Calculated properties

zincblende ZnSe, V_Zn, in its lowest form at each charge by DFT (r2SCAN) (remark: not checked against measurements) -> V_rel (q = -2, EF = VBM) -12.8 Å^3, defect relaxation volume in charge state -2 at EF = E_CBM -33.8 Å^3, change in formation energy per unit tensile biaxial strain in the (001) plane for charge state -2 with the Fermi level at the valence band maximum 43 meV/%, ∂E_form/∂ε for [110] uniaxial loading with free lateral relaxation, tensile strain positive, charge -2, Fermi energy at the VBM 22 meV/%
amorphous Al2O3/amorphous InGaZn4O7 heterostructure, added N atom (bonded to 2 Al at 1.86 to 1.91 Å, 1 Ga at 1.95 Å and 1 Zn at 1.99 Å; 1.3 Å into the amorphous Al2O3 from the interface) at an O vacancy with 2 N in place of 2 O beside it (charge +2; 1.2 Å into the amorphous Al2O3 from the interface) in a stack by r2SCAN ΔSCF on HSE06 geometries (remark: atoms' shifts narrowly missed their lab check; one small model of the interface; includes a wider rearrangement of the stack) -> core-level N 1s binding energy (on a scale that puts the mean O 1s line of the amorphous Al2O3 at 531 eV, calibrated to one measured line of each element) 397.22 eV
chlorine substituting for oxygen in amorphous gallium zinc oxide with Ga:Zn = 5:1, at an O site originally bonded to Ga at 1.85 Å, Ga at 1.85 Å, Ga at 1.89 Å, Fermi level at the conduction band minimum, against ½Cl2 and ½O2 by HSE06 (relaxed in HSE06) (remark: a learned potential made the glass; not checked against measurements; one site in one model; the ion has left its site, so it's more like an interstitial near a neutral vacancy) -> defect formation energy E^f[X^q] for q = -1 3.14 eV
zincblende GaP, (S_P + V_Ga) complex, charge 0, spin 1, about C3v symmetry, nucleus: P with 3 Ga at 2.34 to 2.36 Å, with the most spin, mean of 3 alike by PBEsol on HSE06 geometries (remark: the isotropic part lacks core polarization; in a test radical the isotropic part was over 25% off the all-electron value) -> ³¹P Fermi contact hyperfine constant 190 MHz, ³¹P anisotropic hyperfine coupling constant b (A∥ = a + 2b) 58.4 MHz
Mo(110)/a-SiO2/Mo(110) (+1.8 O/nm²), O atom (bonded to 2 Si at 1.62 Å with an angle of 126°; 3.4 Å from the defect's centre; 4.2 Å into the amorphous SiO2 from the electrode's outer plane) at interstitial F (1.7 Å into the amorphous SiO2 from the electrode's outer plane) in a stack by PBEsol ΔSCF on r2SCAN geometries (remark: atoms' shifts narrowly missed their lab check; one small model of the interface; the stack has a lower, rebuilt form; the oxide's binding energies are probably too high) -> Fermi-level-referenced O 1s binding energy (calibrated with one measured line) 532.46 eV
InGaZnO4 quenched into the amorphous state at 3 K ps⁻¹, Ga atom (bonded to 4 O; 2.75 Å from the defect) at an O vacancy holding two H (charge 0; as two H on metals; the missing O was bonded to 2 In and 2 Zn; nearest metals In at 2.0 Å, Zn at 2.0 Å, Zn at 2.2 Å, In at 2.7 Å and Ga at 3.3 Å) by LAK on r2SCAN geometries (remark: such values missed their lab check; a learned potential made the glass) -> ⁷¹Ga C_Q -21.4 MHz
bare (111)-oriented copper surface, surface Cu atom (bonded to 9 Cu, and to N of the adsorbate; 0.2 Å above the adsorbate-free surface's top heavy atom; one of 2 alike) beside the adsorbed product of the step SiH3(NiPr2) → SiH3* + NiPr2*, coverage 1.14 per nm² by r2SCAN+rVV10 (remark: the product may have lower forms) -> shortest Cu–Cu bond length 2.48 Å, d_max(Cu–Cu) 2.62 Å, Cu(surface)-N(adsorbate) bond distance 2.03 Å
bare Rh(111), ordered monolayer of the phosphonic acid C8H19O3P (R-PO(OH)2 → RPO3* + H2, R = octyl), 4.6 molecules per nm², 2 per cell by BEEF-vdW on rev-vdW-DF2 geometries (remark: this kind of calculation missed its lab check; such changes were mostly too negative) -> work function change upon coating -0.90 eV
second intermediate species formed as H3PO4 splits the zirconium–oxygen bond of Zr(OH)3-OZr(OH)3 (a cluster mimicking ZrO2) in aqueous solution, no further explicit waters, etchant at 1 mol/L, a path on which the metal first binds the new group; at this point: with the bond whole and a new group other than water on the metal by ωB97M-V/SMD//B3LYP-D4 -> WBI(Zr–O_leaving) 0.85, intrinsic atomic orbital partial charge on the central zirconium atom 1.79 e, q_IAO(leaving O) -0.82 e
*Mo(NH2)(PF3) → *Mo(NH2) + *PF3 on β-Mo2N(001) (Mo/N-terminated) by optB88-vdW//rev-vdW-DF2 (remark: the same calculation in rev-vdW-DF2 missed its lab check; further bonds break past the saddle; the top lies below the separated reactants or products) -> activation energy from the adsorbed reactant 0.30 eV
a-GaZnO (Ga:Zn = 1:5), Zn atom (bonded to 4 O; to 3 O without the defect; 2.45 Å from the defect) at interstitial H (charge -1; as a hydroxyl; nearest metals Zn at 2.3 Å, Zn at 2.4 Å, Zn at 2.5 Å, Ga at 2.5 Å and Zn at 2.7 Å) by DFT (r2SCAN) (remark: not checked against measurements; a learned potential made the glass; metals trap two of the electrons, and in HSE06 such forms are almost never as stable as charge +1; includes a lasting rearrangement of the glass; without the cell's charged background, about 0.2 eV higher per unit of positive charge; with the core hole its sign may differ) -> initial-state chemical shift of the Zn 1s binding energy from its mean in the defect-free film 0.16 eV, initial-state ΔBE(Zn 1s) vs. the same atom without the defect -0.48 eV
amorphous In-Ga-Zn-O (In:Ga:Zn = 1:1:4), O atom (bonded to 2 Ga and 1 Zn; 2.80 Å from the defect) at an O vacancy holding one H (charge +1; as H on metal; the missing O was bonded to 1 In, 1 Ga and 2 Zn; nearest metals Ga at 1.8 Å, Zn at 2.0 Å, In at 2.5 Å, Zn at 2.6 Å and Ga at 3.2 Å) by DFT (r2SCAN) (remark: such values missed their lab check; a learned potential made the glass; the sign means little, as η is near 1) -> C_Q (e²qQ/h) of ¹⁷O 3.89 MHz, quadrupolar asymmetry parameter ηQ 0.91
vitreous CaMgSi2O6, reaction Ca-O + H2 → Ca-H + H-O of one molecule with one Ca-O bond, at one 2.47 Å bond picked as typical, with the attacked Ca bonded to 5 O, and the leaving O to 1 Si, 2 Mg and 1 Ca at angles of 92°, 97° and 117° to the bond by r2SCAN+rVV10 (remark: this method missed its lab check on reaction energies; a learned potential made the glass; other bonds change too; the search is unsure in glasses with a metal; includes a lasting rearrangement of the glass) -> ΔG_rxn (25 °C, each gas at 1 bar) 2.78 eV, ΔG_rxn (400 °C, each gas at 1 bar) 3.26 eV, ΔG_rxn (900 °C, each gas at 1 bar) 3.91 eV
gaseous MoCp(OH)2, name: (cyclopentadienyl)dihydroxomolybdenum by G0W0@ωB97X-D3(BJ)//ωB97X-D3(BJ) (remark: not checked against measurements; a ground state's spin is unsure) -> binding energy of occupied level 13, counted from the highest, with levels of like energy grouped 15.9 eV, binding energy of occupied level 14, counted from the highest, with levels of like energy grouped 16.3 eV, binding energy of occupied level 15, counted from the highest, with levels of like energy grouped 18.0 eV, binding energy of occupied level 16, counted from the highest, with levels of like energy grouped 18.4 eV, binding energy of occupied level 17, counted from the highest, with levels of like energy grouped 23.0 eV, binding energy of occupied level 18, counted from the highest, with levels of like energy grouped 27.3 eV
C [Fd-3m, No. 227], (Be_C + H_i) complex, net spin 1 μB at charge 0 and 0 μB at charge -1 by DFT (r2SCAN) (remark: this method missed its lab check) -> (0/-) charge transition level above the VBM 0.45 eV, (0/-) charge transition level below the CBM 3.90 eV
aqueous cleavage of the Si-N bond of the silicon oxynitride cluster model Si(OSiH3)(NH2)2-NHSiH3 by two HF, 3 further explicit waters, etchant at 1 mol/L, its parts already together, associative path by ωB97M-V/C-PCM//B3LYP-D4 (remark: this method missed its lab check) -> relative Gibbs energy of the pre-reactive complex (25 °C, separated reactants as zero) 4.3 kJ mol⁻¹, Gibbs free energy of the first transition state (Si-F bond formation) relative to the separated reactants at 25 °C 12.1 kJ mol⁻¹, G_rel of the 1st intermediate (adduct, T = 25 °C, referenced to separated reactants) -37.2 kJ mol⁻¹, G_rel of the 2nd TS (2 H transfers, T = 25 °C, zero at isolated reactants) -30.5 kJ mol⁻¹, G_rel of intermediate 2 (adduct, 25 °C, reference: reactants at infinite separation) -57.3 kJ mol⁻¹, relative Gibbs energy of the third transition state (Si-O bond formation, 25 °C, separated reactants = 0) -30.7 kJ mol⁻¹
cubic La2O3 [Ia-3, No. 206], B_O, with the pure elements as reservoirs by rev-vdW-DF2 with HSE06 band edges (remark: not checked against measurements) -> midgap formation energy 4.45 eV, most stable charge state with the Fermi level at midgap 4 e
atomic H adsorbed on Ru(0001) precovered with 1.9 cod per nm², 1.59 nm² cell, cod: 1,5-cyclooctadiene by optB88-vdW//rev-vdW-DF2 (remark: the same calculation in rev-vdW-DF2 missed its lab check on clean surfaces) -> E_f [reference species: H2(g)] -0.39 eV
siloxane-terminated α-quartz SiO2(0001), bare, etch step (*O)3SiF + HCl(g) → (*O)2SiClF + *OH (HCl breaking the Si-O back bond; once the site has reacted with 1 HF), 1.44 nm² cell by r2SCAN+rVV10 -> new Si-Cl bond length in the product 2.03 Å, new O-H bond length in the product 0.96 Å
wurtzite GaN [P63mc], Fe on Ga's site next to interstitial Li, charge +1, spin 5/2, about Cs symmetry, nucleus: N with 3 Ga at 1.94 to 1.95 Å and 1 Fe at 1.97 Å, 1.97 Å from the atom with the most spin by r2SCAN on HSE06 geometries (remark: in a test radical the isotropic part was over 25% off the all-electron value) -> a_iso(¹⁴N) 6.45 MHz, ¹⁴N anisotropic hyperfine constant b (A∥ = a + 2b) 1.00 MHz
a-InGaO (In:Ga = 1:2), Ga atom (with a share of the trapped electrons; neighbours O at 1.85, 1.88 and 1.88 Å; nearest metal In at 2.54 Å; 2.83 Å from the defect) at an O vacancy holding one H (charge -1; as H on metal; the missing O was bonded to 3 In and 1 Ga; nearest metals Ga at 1.8 Å, In at 2.2 Å, In at 2.4 Å, In at 2.7 Å and Ga at 2.8 Å) by LAK on r2SCAN geometries (remark: such values missed their lab check; a learned potential made the glass; metals trap two of the electrons, and in HSE06 such forms are almost never as stable as charge +1; includes a lasting rearrangement of the glass) -> ⁷¹Ga C_Q -14.8 MHz, quadrupolar asymmetry parameter ηQ 0.60
hydroxylated wz-ZnO(0001) (5.6 μ-OH nm⁻²), Cl atom (bonded to Cl, and to O of the surface) of intact adsorbed Cl2, coverage 0.92 per nm² by r2SCAN on r2SCAN+rVV10 geometries (remark: the slab has an unscreened polarization field; partly dissociated, with a bond stretched by over 18%; at best metastable, as a reacted form is lower; a bond of the surface opens; less sure, as electrons probably drifted into a level that the hole pulls down) -> Bader charge of Cl with the core hole (hole charge included) 0.32 e, gain in QTAIM electron population of the adsorbate due to the core hole (exaggerates the charge transfer) 0.62
IrO2 [P42/mnm], Ar trapped at a vacancy of Ir, Ar next to 6 O by DFT (r2SCAN) -> Bader charge on Ar 0.25 e, Ar Bader volume 15.2 Å^3
amorphous In-Ga-Zn oxide (In:Ga:Zn = 4:1:1), O atom (bonded to 4 In; 2.76 Å from the defect) at an O vacancy holding one H (charge -1; as H on metal; the missing O was bonded to 4 In; nearest metals In at 1.6 Å, In at 2.0 Å, In at 2.3 Å, In at 2.7 Å and In at 3.8 Å) by HSE06 on r2SCAN geometries (remark: such values missed their lab check; a learned potential made the glass; it may ionize in a larger cell; metals trap two of the electrons, and in HSE06 such forms are almost never as stable as charge +1) -> C_Q (e²qQ/h) of ¹⁷O 3.24 MHz
RuSi [Pm-3m, No. 221], Be_Ru, rich limits set by the pure elements or spontaneous vacancies, ignoring other compounds by PBEsol on r2SCAN geometries (remark: not checked against measurements) -> defect formation energy of dissolved Be, Ru-rich chemical potentials, bulk Be reference 2.25 eV, defect formation energy of dissolved Be, Si-rich chemical potentials, bulk Be reference 1.33 eV
reaction of Ta(CH3O)3Cl2 with CH3OH to form Ta(CH3O)4Cl and HCl in the gas phase by PBE0-D3(BJ)//ωB97X-D3(BJ) (remark: the same calculation in ωB97M-V missed its lab check on activation energies; the saddle lies below the separated products) -> enthalpy of activation at 298 K (singlet pathway, from separated reactants) -6.0 kJ mol⁻¹
a-InZnO (In:Zn = 5:1), O atom (bonded to 3 In; 3.22 Å from the defect) at an O vacancy holding two H (charge +2; as one H on metal and a hydroxyl; the missing O was bonded to 2 In and 1 Zn; nearest metals Zn at 1.8 Å, In at 2.2 Å, In at 2.5 Å, In at 3.4 Å and In at 3.4 Å) by HSE06 on r2SCAN geometries (remark: such values missed their lab check; a learned potential made the glass) -> C_Q (e²qQ/h) of ¹⁷O 5.72 MHz
Ag at the Σ5 (001) twist grain boundary in fcc Ir, one solute atom per 0.74 nm² by DFT (PBEsol) (remark: only its sign in r2SCAN was checked against measurements) -> Δ(2γ_int) per solute atom in the Rice-Wang model, solute in the as-cleaved position (negative = embrittling) -0.85 eV
the aqueous reaction HF + Al(OH)2(NHAlF2(H2O))(H2O) → Al(OH)2(NH2)(H2O) + AlF3(H2O), undissociated molecules at 1 mol/L in pure water, no explicit solvent by r2SCAN-D4/SMD//B3LYP-D4 (remark: checked against only a few measurements; the continuum hydrates HF too weakly) -> change in Gibbs energy on reaction at 25 °C -81.9 kJ mol⁻¹
Os [P63/mmc], in tension along [2-1-10], other stresses relaxed by DFT (r2SCAN) -> transverse strain perpendicular to the loading direction and to [0001] at 13.8% tensile strain -3.7 %, transverse strain perpendicular to the loading direction and to [0001] at 15% tensile strain -4.1 %
gaseous CrO2(NEtMe)2, name: bis(ethylmethylamido)dioxochromium by ωB97M-V without VV10//ωB97X-D3(BJ) -> molecular dipole moment 4.26 D
4H-SiC, Ag_Si, 4H polytype, hexagonal (h) Si site, charge -1, 2 unpaired electrons by DFT (PBEsol) (remark: rough, as its electronic state depends on the k-points) -> radial distance R of the 2 nearest C atoms from Ag 2.11 Å, distance from Ag to each of its 3rd to 4th closest C neighbors 2.13 Å